Simulation summary

When atomic N adsorbed on Al-terminated Al3Ta(110) is calculated with rev-vdW-DF2, the shortest bond from adsorbate N to surface Al is 1.83 Å and the shortest bond from adsorbate N to surface Ta is 2.06 Å. When SiH(NMe2)3 adsorbed on bare NiAl(110) (coverage 1.08 per nm², intact) is calculated with r²SCAN+rVV10 (remark: at best metastable, as a reacted form is lower in r2SCAN+rVV10), the shortest bond from adsorbate N to surface Al is 2.28 Å, the largest change in Si-N bond length on adsorption is 0.068 Å, the largest change in C-N bond length on adsorption is 0.040 Å and the largest change in Si-H bond length on adsorption is -0.023 Å.